DFT results

formula, case, theory, remark, result
bare amorphous Al2O3, "top Al atom (originally bonded to 3 O) carrying 3 Cl and 2 py (the surface has 3 H on its O atoms; py = pyridine), 1.11 nm² cell", r2SCAN+rVV10, a state may be metastable; crowded by its periodic images; one patch of a glass that a learned potential made, "Bader net atomic charge (NAC) of Al 2.53 e; Σq_Bader over the ligands -2.50 e; displacement of the Al atom away from the surface 2.21 Å; minimum bond length of the Al atom to the surface 1.89 Å; Nb(Al–surface), remaining 1"
α-phase AlF3(11-20), "top Al atom (originally bonded to 5 F) carrying 1 H (the surface has 1 F fewer), 1.39 nm² supercell", r2SCAN+rVV10, -, "Bader net atomic charge (NAC) of Al 2.54 e; displacement of the Al atom away from the surface 0.08 Å; minimum bond length of the Al atom to the surface 1.79 Å; Nb(Al–surface), remaining 4"